With r²SCAN+U, we obtain for Cs3HfMo2(SO4)6 (#143) a theoretical density of 3.80 g cm⁻³. With r²SCAN+rVV10, we obtain for Cd31NbTe24Se8 (#35) a theoretical density of 5.73 g cm⁻³, a formation energy ΔEcp relative to the most competing phases of 47 meV per atom, an E_coh per atom of 2.56 eV atom⁻¹ and a Fermi-level density of states of 0.03 per eV per atom. Calculations on GdCd11AsO8S3 (P1) with HSE06 yield a theoretical band-gap energy of 0.38 eV. Calculations on Hf2Os4InSb (#123) with r2SCAN yield a magnetic moment of 0.00 μB/atom. Calculations on Ag2HgSiTe4 (I-4) with G₀W₀@r²SCAN (with r²SCAN's spin-orbit coupling added) yield a theoretical minimum direct band gap (G0W0+SOC) of 0.97 eV and a theoretical difference between the direct and fundamental band gaps (G0W0+SOC) of 0.00 eV. With HSE06, we obtain for LaYCu2O2Se2 (#51) a mean atomic volume of 17.4 Å3/atom. Calculations on ZrWMn (#74) with r2SCAN yield a mean atomic volume of 16.9 Å3/atom. Calculations on the bcc vanadium (411) surface with r2SCAN yield a specific surface energy of 2.83 J/m². In the lab, V (bcc, Im-3m) shows a mean surface energy of 2.5 J/m². Calculations on the Ga2SiO5 (010) surface (#62) with r2SCAN yield a specific surface energy of 0.61 J/m². With r2SCAN, we obtain for the LiSiBO4 (101) surface (#82) (remark: may be polar) a specific surface energy of 1.26 J/m². Calculations on LiSr7Ir16O48 (Cm) with r2SCAN yield a mean atomic volume of 13.9 Å3/atom. Calculations on Mn3GaC2 (#194) with r2SCAN yield a theoretical density of 6.82 g cm⁻³, a formation energy ΔEcp relative to the most competing phases of 47 meV per atom, an E_coh per atom of 4.71 eV atom⁻¹ and a Fermi-level density of states of 0.19 per eV per atom. With r2SCAN, we obtain for Y18O18(CN2)6Te2Se (P-31m) a theoretical band-gap energy of 1.43 eV. Calculations on K2Ba5Mg4Mn8As12 (#164) with r²SCAN+rVV10 yield a largest atom-resolved magnetic moment of 4.10 Bohr magnetons, a μ_0M_s of 0.00 T, an abs(P(EF)) of 0.00 % and a magnetic energy difference ΔE = E_other − EFM (lowest-energy other order) of -259 meV per magnetic atom. With r2SCAN, we obtain for Y8Ir24B5 (#221) a theoretical band-gap energy of 0.00 eV. With r²SCAN+rVV10, we obtain for Sr4YBi2AlO12 (#148) a theoretical density of 6.53 g cm⁻³, a formation energy ΔEcp relative to the most competing phases of 33 meV per atom and an E_coh per atom of 5.38 eV atom⁻¹.